Computed values

| formula | space group | system | theory | length of the most stretched Ge–Ge bond at 12.5% tensile strain [Å] | length of the most stretched Ge–Ge bond at 15% tensile strain [Å] | length of the most stretched Ge–Ge bond at 16.5% tensile strain [Å] | length of the most stretched Ge–Ge bond at 17.5% tensile strain [Å] | length of the most stretched Ge–Ge bond at 18.8% tensile strain [Å] | length of the most stretched Ge–Ge bond at 20% tensile strain [Å] |
|---|---|---|---|---|---|---|---|---|---|
| Ge | Fd-3m | ordered alloy with lead at a site fraction x = 1/16 on the germanium sublattice, neutral Ge15Pb cell of symmetry F-43m, in tension along [111], other stresses relaxed | r2SCAN meta-GGA | 2.798 | 2.889 | 2.959 | 3.015 | 3.076 | 3.175 |